DFT results

HSE06, on the structure from r2SCAN+rVV10, of the electrons alone, at long wavelengths run on Sn₈Si₄TeSe₅S₁₀ in P1 finished: optical birefringence from the HSE06 hybrid functional = 0.303, refractive index from the HSE06 hybrid functional = 2.748
HSE06, on the structure from r2SCAN, of the electrons alone, at long wavelengths run on KNa₃Li₄(O₂)₄ in P3̄m1 finished: optical birefringence from the HSE06 hybrid functional = 0.154, refractive index from the HSE06 hybrid functional = 1.560
HSE06, on the structure from r2SCAN, of the electrons alone, at long wavelengths run on calcium dioxide in C2/c finished: optical birefringence from the HSE06 hybrid functional = 0.170, refractive index from the HSE06 hybrid functional = 1.741 [experiment: CaO2 (tetragonal, I4/mmm): refractive index = 1.895 (at 589 nm)]
HSE06, on the structure from r2SCAN, of the electrons alone, at long wavelengths run on Ti₆Sn₇O₂₆ in P2₁ finished: optical birefringence from the HSE06 hybrid functional = 0.123, refractive index from the HSE06 hybrid functional = 2.152